{"formula": "Er-doped wurtzite AlN with Er on 50% of cation sites", "case": "σ = 0, monodomain, single SQS configuration, Al24Er24N48", "xc": "DFT (PBEsol)", "remark": "not checked against measurements", "elastic stiffness constant C11 [GPa]": 209, "elastic stiffness constant C12 [GPa]": 129, "elastic stiffness constant C13 [GPa]": 118, "elastic stiffness constant C33 [GPa]": 160, "elastic stiffness constant C44 [GPa]": 77}
{"formula": "Lu-doped wurtzite GaN with Lu on 16.7% of cation sites", "case": "(0001) film, εxx = εyy = -1%, single SQS cell (Ga40Lu8N48), single ferroelectric domain", "xc": "r2SCAN+rVV10", "remark": "not checked against measurements", "elastic stiffness constant C11 [GPa]": 314, "elastic stiffness constant C12 [GPa]": 147, "elastic stiffness constant C13 [GPa]": 120, "elastic stiffness constant C33 [GPa]": 316, "elastic stiffness constant C44 [GPa]": 77}
{"formula": "w-GaN with 6.25% Zr and 2.08% compensating vacancies on the cation sublattice", "case": "σ = 0, monodomain, single SQS configuration, Ga44Zr3N48", "xc": "r2SCAN meta-GGA", "remark": "not checked against measurements", "elastic stiffness constant C11 [GPa]": 326, "elastic stiffness constant C12 [GPa]": 130, "elastic stiffness constant C13 [GPa]": 97, "elastic stiffness constant C33 [GPa]": 345, "elastic stiffness constant C44 [GPa]": 87}
{"formula": "wurtzite polymorph of Al0.75Sc0.25N with 2.08 vacancies per 100 cation sites charge-balanced by 2.08 vacancies per 100 N sites", "case": "σ = 0, monodomain, single SQS configuration, Al35Sc12N47", "xc": "r2SCAN+rVV10", "elastic stiffness constant C11 [GPa]": 309, "elastic stiffness constant C12 [GPa]": 146, "elastic stiffness constant C13 [GPa]": 117, "elastic stiffness constant C33 [GPa]": 209, "elastic stiffness constant C44 [GPa]": 101}
{"formula": "Ba-doped polar orthorhombic ZrO2 (Pca2₁) with Ba on 6.25% of cation sites and charge-compensating vacancies on 3.12% of O sites", "case": "Zr30Ba2O62 SQS (one configuration), (001) film, in-plane strain +2% biaxial, single domain, long axis labelled 1, polarization axis labelled 3 with its sense taken from the fluorite parent", "xc": "r2SCAN meta-GGA", "remark": "not checked against measurements", "elastic stiffness constant C11 [GPa]": 178, "elastic stiffness constant C22 [GPa]": 258, "elastic stiffness constant C33 [GPa]": 296, "elastic stiffness constant C23 [GPa]": 72, "elastic stiffness constant C13 [GPa]": 48, "elastic stiffness constant C12 [GPa]": 31}
{"formula": "polar orthorhombic (Pca21) Hf0.5Zr0.5O2 with Mg on 6.25% of the cation sites and compensating vacancies on 3.12% of the O sites", "case": "(001) film at +2% biaxial strain, one quasi-random Hf15Zr15Mg2O62 cell, single domain, axis 1 the long one and 3 along the polarization as counted from fluorite", "xc": "DFT (PBEsol)", "remark": "not checked against measurements", "elastic stiffness constant C11 [GPa]": 259, "elastic stiffness constant C22 [GPa]": 337, "elastic stiffness constant C33 [GPa]": 344, "elastic stiffness constant C23 [GPa]": 109, "elastic stiffness constant C13 [GPa]": 81, "elastic stiffness constant C12 [GPa]": 82}
{"formula": "Be-doped wurtzite Zn0.67Mg0.33O with Be on 16.7% of cation sites", "case": "σ = 0, monodomain, single SQS configuration, Zn24Mg16Be8O48", "xc": "DFT (PBEsol)", "remark": "not checked against measurements", "elastic stiffness constant C11 [GPa]": 213, "elastic stiffness constant C12 [GPa]": 115, "elastic stiffness constant C13 [GPa]": 105, "elastic stiffness constant C33 [GPa]": 203, "elastic stiffness constant C44 [GPa]": 48}
{"formula": "Sc-doped wurtzite AlN with Sc on 8.33% of cation sites", "case": "(0001) film, εxx = εyy = +1%, single SQS cell (Al44Sc4N48), single ferroelectric domain", "xc": "r2SCAN meta-GGA", "remark": "not checked against measurements", "elastic stiffness constant C11 [GPa]": 361, "elastic stiffness constant C12 [GPa]": 129, "elastic stiffness constant C13 [GPa]": 113, "elastic stiffness constant C33 [GPa]": 303, "elastic stiffness constant C44 [GPa]": 121}
{"formula": "polar orthorhombic (Pca21) Hf0.5Zr0.5O2 with Bi on 12.5% of the cation sites and compensating vacancies on 3.12% of the O sites", "case": "stress-free, one quasi-random Hf14Zr14Bi4O62 cell, single domain, axis 1 the long one and 3 along the polarization as counted from fluorite", "xc": "DFT-LDA", "remark": "not checked against measurements", "elastic stiffness constant C11 [GPa]": 326, "elastic stiffness constant C22 [GPa]": 334, "elastic stiffness constant C33 [GPa]": 329, "elastic stiffness constant C23 [GPa]": 121, "elastic stiffness constant C13 [GPa]": 115, "elastic stiffness constant C12 [GPa]": 139}
{"formula": "Be-doped polar orthorhombic Hf0.5Zr0.5O2 (Pca2₁) with Be on 3.12% of cation sites and charge-compensating vacancies on 1.56% of O sites", "case": "Zr16Hf15BeO63 SQS (one configuration), (111) film, in-plane strain 0% biaxial, single domain, long axis labelled 1, polarization axis labelled 3 with its sense taken from the fluorite parent", "xc": "DFT (PBEsol)", "remark": "not checked against measurements", "elastic stiffness constant C11 [GPa]": 350, "elastic stiffness constant C22 [GPa]": 369, "elastic stiffness constant C33 [GPa]": 358, "elastic stiffness constant C23 [GPa]": 120, "elastic stiffness constant C13 [GPa]": 106, "elastic stiffness constant C12 [GPa]": 136}
{"formula": "wurtzite Al0.67Sc0.33N in which Mg replaces 8.33% of the cations and O replaces 8.33% of the anions", "case": "σ = 0, monodomain, single SQS configuration, Al28Sc16Mg4N44O4", "xc": "HSE06 hybrid DFT", "remark": "not checked against measurements", "elastic stiffness constant C11 [GPa]": 296, "elastic stiffness constant C12 [GPa]": 149, "elastic stiffness constant C13 [GPa]": 131, "elastic stiffness constant C33 [GPa]": 177, "elastic stiffness constant C44 [GPa]": 105}
{"formula": "Lu-doped wurtzite GaN with Lu on 33.3% of cation sites", "case": "(0001) film, εxx = εyy = -3%, single SQS cell (Ga32Lu16N48), single ferroelectric domain", "xc": "r2SCAN meta-GGA", "remark": "not checked against measurements", "elastic stiffness constant C11 [GPa]": 279, "elastic stiffness constant C12 [GPa]": 148, "elastic stiffness constant C13 [GPa]": 126, "elastic stiffness constant C33 [GPa]": 283, "elastic stiffness constant C44 [GPa]": 52}